First-principles data

| crystal | symmetry | case | functional | remark | result |
|---|---|---|---|---|---|
| pristine AlN(10-10) | - | surface N atom (bonded to 3 Al, and to C of the adsorbate; 0.1 Å above the adsorbate-free surface's top heavy atom; one of 2 alike) beside reacted dicobalt hexacarbonyl tert-butylacetylene (rearranged), adsorption density 0.59 nm⁻² | HSE06 ΔSCF on r2SCAN+rVV10 geometries | its lab check passed, but had no case like this; other products may be lower | N 1s binding energy (referenced to the vacuum level of the adsorbate-free surface, calibrated to one measured line) 403.08 eV; N 1s core-level shift with respect to the substrate line 1.96 eV |
| α-cristobalite SiO2(101) surface with 4.9 single silanol groups per nm² | - | band of the O-H stretch of OH bonded to Hf and Zn (one mode per cell) at the reacting site after the step Hf-O-H* + ZnEt2 → Hf-O-ZnEt* + C2H6 (earlier: HfCl4 binds at O-H and loses Cl as HCl, then H2O replaces the grafted group's Cl with OH, releasing HCl (three times)), simulation cell of 1.6 nm² | r2SCAN+rVV10 | the product may have lower forms | ⟨d⟩ of the stretching bonds 0.959 Å; Cartesian interatomic force constant along the bond 51.1 eV/Å² |
| diamond-cubic germanium | Fd-3m | Si(Ge)–Si(Ge), at the measured lattice, charge 0, D3d symmetry, local vibrational mode: the highest of 3, shared by the defect's Si and Si | r2SCAN meta-GGA | - | wave number within the harmonic approximation 447 cm^-1; harmonic wavenumber for a supercell of 64 lattice sites with single-k-point sampling 455 cm^-1; harmonic LVM frequency (²⁸Si → ³⁰Si at both defect Si atoms) 432 cm^-1 |
| reaction Ta(NH2)Cp2* → TaCp2* + NH2* on N-terminated ε-TaN(10-11) | - | - | rev-vdW-DF2 | - | Ta-N separation at the saddle point for the dissociating bond 2.83 Å; imaginary frequency of the transition state (magnitude, rigid slab) 137 cm^-1; q_ads(TS), net Bader charge -0.91 e; zero-point energy correction to the forward activation energy -0.02 eV |
| o-hafnium oxide | Pca21 | Sr(Hf)–H(i), global-minimum configuration found for each charge state | r2SCAN meta-GGA | not checked against measurements | minimum eigenvalue of the elastic dipole tensor P(q = -3), electron chemical potential at the VBM (positive for a defect that expands the host) 15.2 eV; intermediate principal value of the elastic dipole tensor (positive = expansive) for charge state -3, Fermi level at the VBM 22.4 eV; maximum eigenvalue of the elastic dipole tensor Pij for q = -3 and EF = E_VBM (positive = expansive) 36.2 eV |
| a free-standing (201) film of 12 cation layers cut from antipolar orthorhombic (Pbca) ZrO2 | - | indexed on a 10.1 × 5.3 × 5.1 Å cell, bare | PBEsol on r2SCAN+rVV10 geometries | not checked against measurements | surface formation energy (mean of both faces) 1.44 J/m²; ΔE vs. bulk monoclinic (P21/c) 323.4 meV per cation; energy of the parent bulk crystal relative to the bulk monoclinic (P21/c) phase 41.0 meV per cation; magnitude of the vacuum-level step across the film 0.00 eV |
| a single Sb adatom at a B step (with a triangular microfacet) of Rh(111) | - | - | RPBE | - | energy at the lower step edge relative to the terrace -0.575 eV |
| P on In's site near the interface of Al2O3 on In-terminated InP(001) | - | 8.6 Å into the InP from interface 2, the lower cation-terminated (001) face of InP against Al2O3, at a site bonded to 4 P | HSE06 hybrid DFT | one site in one model; this method missed its lab check | Hubbard U of the defect level, U_eff, with q = 0 as the middle charge state 0.67 eV |
| single gallium atom on the (111) face of iridium | - | - | DFT (PBEsol) | the same calculation in r2SCAN+rVV10 missed its lab check on metal adatoms | Eb of the adatom relative to the free atom (negative = bound) -3.989 eV |
| Re adatom on a free-standing 1T-ZrS2 monolayer with a nearest-neighbour S divacancy across the layer, one vacancy in the top and one in the bottom face | - | - | HSE06+rVV10 on r2SCAN+rVV10 geometries | not checked against measurements; the empty opening is metastable | activation energy for penetration of the sheet from the site where it lands 1.48 eV |
| monoclinic gallium oxide | - | Ti(Ga)–Zn(Ga), charge +1, spin 1/2, on the Ga site with 4 O at a mean 1.84 Å and the Ga site with 6 O at a mean 2.00 Å, about C1 symmetry, nucleus: Ga with 6 O at 1.93 to 2.07 Å, 2.04 Å from the atom with the most spin | HSE06 hybrid DFT | the isotropic part lacks core polarization | A_iso(⁶⁹Ga) -47.1 MHz; axial hyperfine coupling constant b of ⁶⁹Ga (with A∥ = a + 2b) -0.15 MHz |
| tantalum (Ta) | P42/mnm | point defect Fe(Ta), energetically preferred site among the inequivalent ones | RPBE on r2SCAN geometries | - | μ(Fe) 1.32 μB |
| bare (10-10) surface of wurtzite ZnO | - | reaction GaMe3 → GaMe2* + Me* (dissociative adsorption), surface supercell of 1.34 nm² | HSE06-D3(BJ)//r2SCAN+rVV10 | r2SCAN+rVV10 missed its lab check on barriers; a lower path may exist | activation barrier from the adsorbed state 0.60 eV; apparent barrier referenced to separated reactants -1.22 eV; Ea,rev 0.54 eV |
| interstitial Bi in amorphous Mo2C | - | relaxation started from the biggest holes in the network, averaged over sites | r2SCAN meta-GGA | a learned potential made the glass | QB(Bi), relaxed site -0.17 e; volume of the Bader basin of Bi at its resting site 21.5 Å3; m_Bi at the local minimum 0 μB; shortest interatomic distance from Bi after relaxation 2.62 Å |
| N_O with added H near the a-Al2O3/a-InGa3Zn2O8 interface | - | 0.2 Å from interface 1 on the amorphous InGa3Zn2O8 side | r2SCAN meta-GGA | one site in one model; the glass itself may hold the carrier; the passivant doesn't stay bonded at the defect; includes a wider rearrangement of the stack; an unsure charge correction; its depth differs with its charge; the same calculation in HSE06 missed its lab check | (+6/+4) charge transition level above the VBM of amorphous InGa3Zn2O8 0.42 eV |
| 4H-silicon carbide | - | Be(Si)–S(C), 4H polytype, charge +1, spin 1/2, on the hexagonal site of Si and the quasi-cubic site of C, about C1 symmetry, nucleus: C with 3 Si at 1.87 Å and 1 Be at 2.08 Å, with the most spin | DD-PBE0 on HSE06 geometries | - | isotropic ¹³C hyperfine coupling constant 36.7 MHz; ¹³C anisotropic hyperfine parameter b (A∥ = a + 2b) 39.1 MHz; ∫(ρ↑ − ρ↓) dV over the atom's Voronoi cell 0.406 electrons |